Computed values

According to r2SCAN+rVV10 with HSE06 band edges, InSiTe₃(0001) covered by KInTe₂(110) has a valence offset (film less substrate) of 0.606 eV and a conduction offset (film less substrate) of 1.34 eV.
According to r2SCAN+rVV10 with HSE06 band edges, PbSe(100) covered by RbBr(100) has a valence offset (film less substrate) of -2.35 eV and a conduction offset (film less substrate) of 2.70 eV.